Calculated properties

When Y-doped wurtzite GaN with Y on 8.33% of cation sites (film orientation (0001), -3% biaxial strain, Ga44Y4N48 simulation cell, one quasi-random structure) is calculated with r2SCAN+rVV10, the mean Bader charge of Ga is 1.66 e, the mean Bader charge of Y is 1.98 e and the mean Bader charge of N is -1.69 e.

When CH2OH* → CHOH* + H* on Al/Co-terminated CoAl(110) is calculated with r2SCAN+rVV10//rev-vdW-DF2 (remark: the same calculation in rev-vdW-DF2 missed its lab check; the slab's lower magnetic state isn't used), the activation barrier from the adsorbed reactant is 0.20 eV.

When a Br atom (bonded to Zr of the surface) of reacted HBr (split into Br (on Zr) and H (on O)) on clean monoclinic ZrO2(-111) surface (surface concentration Γ = 0.75 nm⁻²) is calculated with r2SCAN ΔSCF on r2SCAN+rVV10 geometries (remark: its lab check passed, but had no case like this; other products may be lower), the core-level Br 3d5/2 binding energy (from the vacuum level of the adsorbate-free surface, calibrated to one measured line) is 73.55 eV.

When the rhenium nitride Re3N (P-6m2) (monocrystalline with (11-20) top facet, current flow along [1-100], zero surface specularity) is calculated with r2SCAN + a Boltzmann size-effect model (remark: not checked against measurements; its bulk resistivity comes from a calculation that missed its lab check), the thin-film resistivity at 295 K (5 nm thick) is 27.9 μΩ cm, the thin-film resistivity at 295 K (10 nm thick) is 22.3 μΩ cm and the thin-film resistivity at 295 K (20 nm thick) is 19.4 μΩ cm.

When As in an interstitial position in rhombohedral germanium monotelluride (chemical potentials referenced to the elemental phases) is calculated with rev-vdW-DF2 with HSE06 band edges (remark: a lower state may be missing; not checked against measurements), the formation energy with Fermi level in mid gap is 1.89 eV and the most stable charge with Fermi level in mid gap is -1 e.

When multilayer WSe2 with 6 layers in AbA–BcB–AbA–BcB–AbA–BcB registry (bottom-up stacking notation, uppercase anions) is calculated with LDA (remark: not checked against measurements), the lattice constant (fixed at the lone layer's) is 3.252 Å, the electrostatic potential step (vacuum above minus below) is -67.8 mV and the out-of-plane 2D polarization (positive upward) is -0.600 pC/m.

We ran a collision-limit estimate on PBE0-D3(BJ) on the gas-phase reaction Ti(tBu)Cl3 → TiCl3 + tBu (remark: not checked against measurements) and found that its log10 of an upper bound on the high-pressure rate constant in s⁻¹ (200 °C) is 0.0, its log10 of an upper bound on the high-pressure rate constant in s⁻¹ (300 °C) is 3.4 and its log10 of an upper bound on the high-pressure rate constant in s⁻¹ (400 °C) is 5.8.

When the etch reaction ZrF4(s) + 3 CH3OH(g) → ZrF(OCH3)3(g) + 3 HF(g) of ZrF4 in its bulk form (C2/c) is calculated with ωB97M-V//r2SCAN+rVV10 (remark: only r2SCAN+rVV10 has a lab check's verdict), the overall reaction energy per atom removed is 3.91 eV.

When a shorted capacitor of wurtzite ZnO (0001) between Ru(0001) electrodes (8 cation planes thick, hcp Ru strained to fit the film, abrupt single-domain model, at the interface that the polarization points away from) is calculated with r2SCAN+rVV10 (remark: not checked against measurements), the distance from the film's outermost cations to the electrode's first plane is 2.73 Å, the buckling of the electrode's first plane is 0.10 Å, the Bader charge of the nearer half of the electrode is 2.92 e/nm², the mean Bader charge of the film's outermost O is -1.20 e and the greatest height of the film's O beyond its outermost cations is 0.66 Å.

When gaseous GeCl2(OiPr) (name: dichloro(isopropoxo)germanium) is calculated with PBE0-D3(BJ)//ωB97X-D3(BJ) (remark: not checked against measurements), the vertical ionization energy is 8.89 eV, the vertical electron affinity is 2.32 eV, the adiabatic electron affinity is 3.41 eV and the anion vertical detachment energy is 4.21 eV.

We ran DD-r2SCAN on interstitial O in α-quartz silicon dioxide (P3_221) (μ_tot(q = -1) = 1 μB, μ_tot(q = -2) = 0 μB, q = -1 in a metastable atomic configuration) (remark: such values missed their lab check) and found that its emission width at 0 K (electron capture at charge -1) is 0.80 eV and its emission width at 0 K (hole capture at charge -2) is 0.71 eV.

When amorphous In–Ga mixed oxide, In:Ga = 2:1 in at.% is calculated with DD-RSH-CAM (Thomas-Fermi range) (remark: a learned potential made the glass; this method's gaps are too wide, to judge by measurements; larger cells give narrower gaps), the theoretical gap with tail states is 3.93 eV.

We ran PBEsol on randomly placed C atoms on Si sites in WSi2 (I4/mmm) (12.2 per 100 lattice sites, or 18% of the Si sites) (remark: the lattice partly rebuilt itself on relaxing; a cell changed shape, which a film might not allow; some light atoms bonded to each other) and found that its shortest distance from C to the nearest C is 1.39 Å, its shortest distance from C to the nearest W is 2.06 Å, its shortest distance from C to the nearest Si is 1.87 Å, its shortest distance from W to the nearest W is 2.90 Å, its shortest distance from W to the nearest Si is 2.41 Å and its shortest distance from Si to the nearest Si is 2.30 Å.

We ran r2SCAN on HSE06 geometries on Fe in an interstitial position in hexagonal gallium(III) nitride (charge +3, spin 5/2, about C3v symmetry, nucleus: Ga with 4 N at 1.88 to 2.06 Å and 1 Fe at 2.54 Å, 2.54 Å from the atom with the most spin, mean of 3 alike) (remark: the sign means little, as η is near 1) and found that its quadrupole coupling eQVzz/h of ⁶⁹Ga is -41.9 MHz.

When phenylphosphonic acid adsorbed on OH-terminated amorphous HfO2 (6.7 OH nm⁻²) (1.19 nm² supercell) is calculated with HSE06-D3(BJ)//r2SCAN+rVV10 (remark: not checked against measurements; one patch of a glass that a learned potential made), the molecular adsorption energy (negative if bound) is -2.25 eV.

We ran r2SCAN+rVV10 on NF3 adsorbed on bare RuAl(110) (coverage 1.00 per nm², intact) (remark: at best metastable, as a reacted form is lower in r2SCAN+rVV10) and found that its shortest bond from adsorbate N to surface Ru is 2.01 Å and its largest change in F-N bond length on adsorption is 0.070 Å.

When the reaction [C4H9S]* + MoCl5 → Cl* + [C4H9S]MoCl4 at a full inhibitor layer of butanethiol (bound by BuSH + OH* → C4H9S* + H2O; 5.7 per nm²) on wurtzite-structure (B4) CoO(0001) with 5.7 bridging OH per nm², standing in for the native oxide of cobalt (at a gas pressure of 10 Pa, in a 1.40 nm² simulation cell) is calculated with transition-state theory on optB88-vdW//r2SCAN+rVV10 (remark: not checked against measurements; a higher saddle may lie on the way; from a constrained structure, not a true saddle; its electronic state is in doubt; this method nearly closes the oxide's gap; with estimated vibrations), the Arrhenius activation energy of the reaction from the adsorbed state (400 °C) is 2.28 eV, the log10 of the rate constant of the reaction from the adsorbed state in s⁻¹ (400 °C) is -4.7 and the log10 of the reaction probability per collision (400 °C) is -15.6.

We ran PBE0-D3(BJ)//ωB97X-D3(BJ) on the gas-phase dissociation GaCl2(SMe) → GaCl(SMe) + Cl (remark: not checked against measurements) and found that its bond dissociation energy at 0 K is 4.16 eV.

When the reaction Rh(cod)(Cp)* + O* → Rh(cyclo[CH2CH2CHCHCH2CHCHCH])(Cp)* + OH* on Rh(111) precovered with 7.6 O per nm² (1.57 nm² cell, cod: 1,5-cyclooctadiene) is calculated with r2SCAN+rVV10//rev-vdW-DF2 (remark: the same calculation in rev-vdW-DF2 missed its lab check on clean surfaces' barriers; the layer rearranges into a higher form than its reference, and a lower one may exist; the search may have missed a lower arrangement of the layer; the slab's lower magnetic state isn't used; the clean surface's cell may differ in width; it binds differently on the clean surface), the energy of the transition state less that on the clean surface, both relative to the gas is 0.76 eV.

We ran optB86b-vdW on r2SCAN geometries on interstitial Si in Ti2AlC (P63/mmc) (remark: not checked against measurements) and found that its solution energy (against bulk Si) is 0.08 eV.

We ran B3LYP-D4/C-PCM on the aqueous cleavage of the Si-O bond of Si(OSi(OH)3)F2-OSi(OH)3 (a cluster model of SiO2) by water (3 further explicit waters, in pure water, associative path) (remark: this method missed its lab check) and found that its Gibbs energy rise at 25 °C (between the two points that set ωB97M-V's barrier) is 29.7 kJ/mol.

When the reaction SiH2(NEt2)2 → SiH(NEt2)2* + H* (SiH2(NEt2)2 = bis(diethylamino)silane) at a full inhibitor layer of aniline (bound by aniline → C6H6N* + ½ H2; 2.6 per nm²), less one molecule per cell, on pristine Mo(110) (at a gas pressure of 10 Pa, in a 1.54 nm² simulation cell) is calculated with transition-state theory on optB88-vdW//r2SCAN+rVV10 (remark: not checked against measurements; assumes that the H is carried off; with estimated vibrations), the log10 of the net rate per site in s⁻¹, ignoring competing reactions (150 °C) is 4.3, the log10 of the net rate per site in s⁻¹, ignoring competing reactions (250 °C) is 4.2 and the log10 of the net rate per site in s⁻¹, ignoring competing reactions (350 °C) is 4.2.

When an O atom (bonded to 3 In and 1 Zn; 3.96 Å from the defect) at an O vacancy holding two H (charge 0; as two H on metals; the missing O was bonded to 2 In and 1 Ga; nearest metals Ga at 1.8 Å, In at 2.1 Å, Zn at 3.0 Å, In at 3.2 Å and Zn at 3.4 Å) in amorphous multicomponent oxide with In, Ga and Zn cations in a mole ratio of 5:1:6 is calculated with r2SCAN (remark: such values missed their lab check; a learned potential made the glass; includes a lasting rearrangement of the glass), the quadrupole coupling C_Q of ¹⁷O is -3.04 MHz and the field-gradient asymmetry η is 0.83.

We ran LAK on r2SCAN geometries on an O atom (bonded to 1 In, 1 Ga and 2 Zn at 1.87 to 2.20 Å) in amorphous multicomponent oxide with In, Ga and Zn cations in a mole ratio of 3:2:1 (defect-free, melt-quenched sample 1) (remark: such values missed their lab check; a learned potential made the glass) and found that its quadrupole coupling C_Q of ¹⁷O is -2.15 MHz.

When I⁻ production by DEA to gas-phase SiFClI2 with SiFClI as the neutral fragment is calculated with B2GP-PLYP-D3(BJ)//ωB97X-D3(BJ) (remark: not checked against measurements), the thermochemical threshold energy at 0 K is 0.15 eV.

We ran HSE06 on N_S in free-standing monolayer 2H-WS2 under 4% biaxial tensile strain (remark: not checked against measurements) and found that its formation energy when neutral (from N2 gas and α-S) is 2.31 eV.

When an ordered monolayer of the alcohol C8H18O (R-OH → RO* + H*, R = octyl, H* on a surface anion) on bare anatase TiO2(101) slab is calculated with BEEF-vdW on rev-vdW-DF2 geometries (remark: not checked against measurements; a small difference, which magnifies errors; at one density or more, protons moved, so the layer isn't quite the equation's product), the reaction energy per added molecule (on going from 2.58 to 3.45 per nm², negative if favourable) is -0.9 eV and the reaction energy per added molecule (on going from 3.45 to 5.17 per nm², negative if favourable) is -1.0 eV.

We ran r2SCAN on HSE06 geometries on an O–P defect pair (O_N–P_Si) in beta-trisilicon tetranitride (charge +1, spin 1/2, on the N site with 3 Si at a mean 1.73 Å, about Cs symmetry, nucleus: N with 1 P at 1.65 Å and 2 Si at 1.78 Å, 1.65 Å from the atom with the most spin) (remark: this charge is never the stable one; in a test radical the isotropic part was over 25% off the all-electron value) and found that its isotropic ¹⁴N hyperfine coupling a is 10.9 MHz and its axial ¹⁴N hyperfine coupling b (A∥ = a + 2b) is 7.98 MHz.

We ran scalar-relativistic CCSD(T) on an isolated pair of neutral Fe and Sb atoms (lowest electronic state found, relative to the separate atoms) (remark: not checked against measurements) and found that its interaction energy (0.7 Å apart) is 635.7 eV, its interaction energy (0.8 Å apart) is 393.5 eV, its interaction energy (1 Å apart) is 163.7 eV, its interaction energy (1.1 Å apart) is 105.0 eV, its interaction energy (1.3 Å apart) is 43.89 eV and its interaction energy (1.5 Å apart) is 18.36 eV.

We ran r2SCAN on Sb-doped Si (Fd-3m, 2.3×10²⁰ cm⁻³, 0.463 at.% substitutional Sb) (periodic neutral impurities, r2SCAN lattice of the undoped host, spin-orbit coupling neglected) (remark: not checked against measurements) and found that its Fermi level above the conduction band edge (undoped host with as many electrons in rigid bands) is 0.120 eV and its density of states at the Fermi level (undoped host with as many electrons in rigid bands) is 3.1e+21 per eV per cm³.

We ran LAK ΔSCF on r2SCAN geometries on a Si atom (bonded to 4 O at 1.62 to 1.67 Å; 5.0 Å into the amorphous SiO2 from the electrode's outer plane) in a stack of amorphous SiO2 between Ru(0001) electrodes with 1.1 more O per nm² (remark: atoms' shifts narrowly missed their lab check; one small model of the interface; the shift's zero is unsure by a few tenths of an eV; the frozen core made Si's shifts 12% too large in test molecules) and found that its core-level Si 2p binding-energy shift (relative to the mean line 3 to 5.5 Å from the metal in the amorphous SiO2) is -0.21 eV.

When the reactant complex of the gas-phase abstraction Ir(MeCp)(cod) + CH3 → Ir(cyclo[CH2CH2CHCHCH2CHCHCH])(MeCp) + CH4 (doublet; cod: 1,5-cyclooctadiene) is calculated with ωB97X-D3(BJ), the C-H distance (bond that the reaction breaks) is 1.10 Å, the C-H Mayer bond order (bond that the reaction breaks) is 0.94, the C-H distance (bond that the reaction forms) is 3.02 Å and the C-H Mayer bond order (bond that the reaction forms) is 0.00.